At the PET-OMat-S (machine-learned potential) level, Lu2Ir5B4 [Fmmm] (remark: without LO-TO splitting) shows a top optical phonon of 816 cm-1. According to DFT-PBEsol, Ti2W3Sn [Cmmm] has a density of states within about 0.2 eV of the Fermi level of 0.959 states/eV per atom. At the DFT-PBEsol level, Li2CaNb2O7 [I4/mmm] shows a hole mass (harmonic mean over directions) of 1.665 m_e. According to DFT (LDA), Pt5PbGe [P4/mmm] has a lowest optical phonon at the zone centre (negative if imaginary) of 67.06 cm⁻¹.